* reaction Al(acac)(CH3)* → Al(acac)* + CH3* on Cu(111), acac: acetylacetonate: rev-vdW-DF2 (remark: this method puts whole depositions too far uphill) ΔE_rxn (species adsorbed separately) 0.80 eV
* the reaction Ru(Cp)* + H* → Ru* + CpH* on Ru(10-11): optB88-vdW//rev-vdW-DF2 (remark: this method puts whole depositions too far uphill) ΔE_rxn (species adsorbed separately) 0.58 eV
* the reaction chd* → cyclo[CH2CHCHCHCHCH]* + H* on Rh(111), chd: 1,3-cyclohexadiene: rev-vdW-DF2 (remark: not checked against measurements) ΔE_rxn (species adsorbed separately) -0.62 eV
* Si44N62H26 supercell representing amorphous SiN:H with 20 at% H, reaction Si-H + H2 → Si-H + H2 of one molecule with one Si-H bond, attack at Si bearing 1 H and 3 N, leaving H attached to 1 Si, one 1.47 Å bond chosen as representative: r2SCAN+rVV10 (remark: this method missed its lab check on reaction energies; the glass is a bond-switching model; an exchange, so it measures only a rearrangement of the glass) energy change on reaction (starting from the free gas and the empty glass, by-product lost to the gas phase, negative if energetically favoured) 0.00 eV